Compound & Space group & Case & Method & Remark & Result \\
\hline
rhombohedral chromium germanium tritelluride (CrGeTe$_{3}$) & #148 & T = 600 K & r²SCAN+rVV10 & - & κ$_{lat}$ 4.1 W m⁻¹ K⁻¹; lattice thermal conductivity κ$_{l}$ in the absence of isotopic disorder 4.1 W m⁻¹ K⁻¹; lattice contribution to the thermal conductivity with 100 nm grains 2.6 W m⁻¹ K⁻¹; thermal diffusivity of the lattice 2.8 mm²/s; volumetric heat capacity at constant volume 1.44 MJ/(m³ K); heat-capacity-weighted phonon–phonon linewidth in per cent of frequency 2.6 \\
Ca4GeP4 & P42/nmc & at 600 K & r2SCAN meta-GGA & - & κ$_{L}$ along a 2.1 W m⁻¹ K⁻¹; κ$_{lat}$ (b axis) 2.1 W m⁻¹ K⁻¹; lattice thermal conductivity along the c axis 1.8 W m⁻¹ K⁻¹ \\
YGaIrO6 & P-31c & at 300 K & r2SCAN meta-GGA & - & κ$_{lat}$ 7.1 W m⁻¹ K⁻¹; lattice thermal conductivity κ$_{l}$ in the absence of isotopic disorder 7.2 W m⁻¹ K⁻¹; lattice contribution to the thermal conductivity with 100 nm grains 4.6 W m⁻¹ K⁻¹; thermal diffusivity of the lattice 2.8 mm²/s; volumetric heat capacity at constant volume 2.59 MJ/(m³ K); heat-capacity-weighted phonon–phonon linewidth in per cent of frequency 1.8 \\
K2Pd3Se4 & Fddd & at 300 K & r²SCAN+rVV10 & - & κ$_{lat}$ 1.1 W m⁻¹ K⁻¹; lattice thermal conductivity κ$_{l}$ in the absence of isotopic disorder 1.2 W m⁻¹ K⁻¹; lattice contribution to the thermal conductivity with 100 nm grains 0.98 W m⁻¹ K⁻¹; thermal diffusivity of the lattice 0.71 mm²/s; volumetric heat capacity at constant volume 1.60 MJ/(m³ K); heat-capacity-weighted phonon–phonon linewidth in per cent of frequency 2.5 \\
YAgCr2O8 & I-4 & at 300 K & r2SCAN meta-GGA & - & κ$_{L}$ along a 2.4 W m⁻¹ K⁻¹; κ$_{lat}$ (b axis) 2.4 W m⁻¹ K⁻¹; lattice thermal conductivity along the c axis 1.7 W m⁻¹ K⁻¹ \\
tetragonal Fe2 Mg1 O6 S2 Sr4 & #115 & T = 300 K & r2SCAN meta-GGA & - & κ$_{lat}$ 4.6 W m⁻¹ K⁻¹; lattice thermal conductivity κ$_{l}$ in the absence of isotopic disorder 4.6 W m⁻¹ K⁻¹; lattice contribution to the thermal conductivity with 100 nm grains 3.4 W m⁻¹ K⁻¹; thermal diffusivity of the lattice 2.1 mm²/s; volumetric heat capacity at constant volume 2.20 MJ/(m³ K); heat-capacity-weighted phonon–phonon linewidth in per cent of frequency 2.3 \\
monoclinic Co1 Mg1 O2 & #11 & T = 300 K & r²SCAN+U & - & κ$_{lat}$ 14 W m⁻¹ K⁻¹; lattice thermal conductivity κ$_{l}$ in the absence of isotopic disorder 15 W m⁻¹ K⁻¹; lattice contribution to the thermal conductivity with 100 nm grains 8.6 W m⁻¹ K⁻¹; thermal diffusivity of the lattice 4.2 mm²/s; volumetric heat capacity at constant volume 3.43 MJ/(m³ K); heat-capacity-weighted phonon–phonon linewidth in per cent of frequency 1.4 \\
tetragonal Ga1 Hf2 Pd2 Sb1 & #122 & T = 600 K & r2SCAN meta-GGA & - & κ$_{lat}$ 4.8 W m⁻¹ K⁻¹; lattice thermal conductivity κ$_{l}$ in the absence of isotopic disorder 4.8 W m⁻¹ K⁻¹; lattice contribution to the thermal conductivity with 100 nm grains 3.1 W m⁻¹ K⁻¹; thermal diffusivity of the lattice 2.4 mm²/s; volumetric heat capacity at constant volume 2.03 MJ/(m³ K); heat-capacity-weighted phonon–phonon linewidth in per cent of frequency 1.3 \\
trigonal barium magnesium tantalum oxide (Ba$_{3}$MgTa$_{2}$O$_{9}$) & #164 & T = 600 K & r2SCAN meta-GGA & - & κ$_{L}$ along a 3.4 W m⁻¹ K⁻¹; κ$_{lat}$ (b axis) 3.4 W m⁻¹ K⁻¹; lattice thermal conductivity along the c axis 2.9 W m⁻¹ K⁻¹ \\
monoclinic Ga2S3 & Cc & at 600 K & r2SCAN meta-GGA & - & κ$_{L}$ along a 4.4 W m⁻¹ K⁻¹; κ$_{lat}$ (b axis) 3.4 W m⁻¹ K⁻¹; lattice thermal conductivity along the c axis 4.4 W m⁻¹ K⁻¹ \\
orthorhombic Cl4 Na2 Ti1 & #55 & T = 300 K & r²SCAN+U & - & κ$_{L}$ along a 0.95 W m⁻¹ K⁻¹; κ$_{lat}$ (b axis) 0.96 W m⁻¹ K⁻¹; lattice thermal conductivity along the c axis 1.8 W m⁻¹ K⁻¹ \\
CrB-type niobium monoboride & - & T = 600 K & r2SCAN meta-GGA & metallic, and in good metals electrons carry most of the heat; by r2SCAN, their part is 76 W/(m K) at 300 K; the lattice part leaves out scattering by electrons, so may be too high & κ$_{lat}$ 91 W m⁻¹ K⁻¹; lattice thermal conductivity κ$_{l}$ in the absence of isotopic disorder 92 W m⁻¹ K⁻¹; lattice contribution to the thermal conductivity with 100 nm grains 35 W m⁻¹ K⁻¹; thermal diffusivity of the lattice 27 mm²/s; volumetric heat capacity at constant volume 3.33 MJ/(m³ K); heat-capacity-weighted phonon–phonon linewidth in per cent of frequency 0.53 \\
monoclinic Ba1 Mo1 O6 Se1 & #14 & T = 300 K & r2SCAN meta-GGA & - & κ$_{lat}$ 1.0 W m⁻¹ K⁻¹; lattice thermal conductivity κ$_{l}$ in the absence of isotopic disorder 1.0 W m⁻¹ K⁻¹; lattice contribution to the thermal conductivity with 100 nm grains 0.95 W m⁻¹ K⁻¹; thermal diffusivity of the lattice 0.49 mm²/s; volumetric heat capacity at constant volume 2.12 MJ/(m³ K); heat-capacity-weighted phonon–phonon linewidth in per cent of frequency 3.6 \\
quartz-type boron orthophosphate & #152 & T = 600 K & r2SCAN meta-GGA & - & κ$_{lat}$ 6.7 W m⁻¹ K⁻¹; lattice thermal conductivity κ$_{l}$ in the absence of isotopic disorder 6.8 W m⁻¹ K⁻¹; lattice contribution to the thermal conductivity with 100 nm grains 5.4 W m⁻¹ K⁻¹; thermal diffusivity of the lattice 1.9 mm²/s; volumetric heat capacity at constant volume 3.46 MJ/(m³ K); heat-capacity-weighted phonon–phonon linewidth in per cent of frequency 2.4 \\
melilite-type Y$_{2}$Be$_{2}$GeO$_{7}$ & - & T = 300 K & r2SCAN meta-GGA & - & κ$_{lat}$ 5.3 W m⁻¹ K⁻¹; lattice thermal conductivity κ$_{l}$ in the absence of isotopic disorder 5.3 W m⁻¹ K⁻¹; lattice contribution to the thermal conductivity with 100 nm grains 3.4 W m⁻¹ K⁻¹; thermal diffusivity of the lattice 2.0 mm²/s; volumetric heat capacity at constant volume 2.59 MJ/(m³ K); heat-capacity-weighted phonon–phonon linewidth in per cent of frequency 2.1 \\
orthorhombic As2 Ca1 Sr1 Zn1 & #36 & T = 300 K & r²SCAN+rVV10 & - & κ$_{L}$ along a 3.5 W m⁻¹ K⁻¹; κ$_{lat}$ (b axis) 1.9 W m⁻¹ K⁻¹; lattice thermal conductivity along the c axis 2.4 W m⁻¹ K⁻¹ \\